1. (110)-oriented TiSnSe4 surface (space group Imma, orthorhombic), 10.4 Å slab: DFT (PBE) computed band-gap energy 0.49 eV
2. WS2 (space group Pmn2_1, orthorhombic), 2D sheet, 2-layer slab: PBE+D3(BJ) cleaving energy 0.57 J m⁻²
3. Al2AsP (space group Pmc21), (010) surface, 20.4 Å film: MACE-MPA-0 (machine-learned potential) specific surface energy 0.63 J m⁻²
4. Hf3TiC4 (space group Cmmm, orthorhombic): DFT (PBE) electronic DOS in a window of about ±0.4 eV centered on the Fermi energy 0.153 states/eV per atom
5. ScInO3 (space group P63/mmc), neutral Sc interstitial, 30-atom cell, from the pure elements: WC (remark: doubtful: it includes the strain energy of another functional's geometry) E_f 0.90 eV
6. MgCdZn2S4 (space group P3m1), (11-20) surface, 9.8 Å film: revPBE conduction band minimum below the vacuum level 3.50 eV
7. K2WCl6 (space group Fm-3m, cubic): PET-MAD-S 1.6 (machine-learned potential) highest zone-center phonon frequency of the computed cell 355.1 cm-1
8. (11-20)-oriented LaAgF4 surface (space group R-3m, rhombohedral), 6.2 Å slab: DFT (PBEsol) average nearest-neighbor distance ⟨dNN⟩ 2.323 angstrom, film thickness measured between the outermost atomic centers 4.653 angstrom, shortest interatomic distance 2.268 angstrom
9. Ta (space group Im-3m), (001) surface, 5.0 Å film: EAM (force field) specific surface energy 2.03 J m⁻² [measured: Ta (Im-3m): mean surface energy 2.5 J/m² (solid at melting point)]
10. In3GaSe3S (space group P3m1), P substituting for S, 1 in 4: DFT-LDA (remark: doubtful: the moment doesn't fit the electron count, so bands are partly filled on this k-mesh) cell spin magnetic moment 0.514 μ_B, largest atomic spin magnetic moment 0.043 μ_B
11. CoCl2 (space group P-3m1), sheet, 1 layer: revPBE valence band maximum below the vacuum level 5.82 eV
12. rutile-type CaBr2 (space group P4_2/mnm, tetragonal), neutral bromine vacancy, 24-atom host supercell, Br-rich regime: r2SCAN meta-GGA E_f 4.57 eV
13. Mg2GeSiO6 (space group R3, rhombohedral), substitutional gallium impurity at the germanium site, 1/4 substitution: DFT (PBE) a-axis length 4.918 angstrom, lattice constant c 13.76 angstrom, average of the 6 shortest interatomic distances from the doping site 2.003 angstrom, volume change per atom 0.582 %
14. (010)-oriented BaScGeSi surface (space group Amm2, orthorhombic), 6.4 Å slab: DFT (PBE) specific surface energy 0.95 J m⁻²
15. moncheite (PtTe2), neutral platinum interstitial, 27-atom host supercell, Te-rich regime: PBE+D3(BJ) E_f 2.47 eV
16. Sc3In2N5 (space group Immm, orthorhombic): DFT (PBEsol) (remark: doubtful) electron effective mass m* 0.47 m_e
17. BaS2 (space group C2/c, monoclinic), neutral barium vacancy, calculated in a cell of 24 atoms: r2SCAN+rVV10 cell spin magnetic moment 2 μ_B, largest atomic spin magnetic moment 0.114 μ_B
18. Ti2NO (space group R-3m, rhombohedral): DFT (PBEsol) E_f -2.32 eV/atom
19. NiSi, (001)-cut slab, approximately 8 Å thick: DFT (PBE) work function 4.53 eV
20. (11-20)-oriented Cd2STe surface (space group P3m1, trigonal), 8.6 Å slab: HSE06 hybrid DFT conduction band minimum below the vacuum level 3.58 eV
21. RuNiSi2 (space group P2_1, monoclinic): DFT (PBEsol) V/N 12.0 Å^3/atom
22. wurtzite CdTe (space group P63mc), (11-20) surface, 6.9 Å film: DFT (PBEsol) valence band maximum below the vacuum level 5.47 eV [measured: CdTe (F-43m): ionisation energy 5.9 eV (photoemission threshold)]
23. hcp Tc (space group P6_3/mmc, hexagonal): DFT (PBE) electronic DOS in a window of about ±0.2 eV centered on the Fermi energy 1.011 states/eV per atom, Fermi-surface average of vF 5.348 10⁵ m/s
24. (001)-oriented W2Re surface (space group Fmmm, orthorhombic), 19.9 Å slab: DFT (PBEsol) specific surface energy 3.63 J m⁻²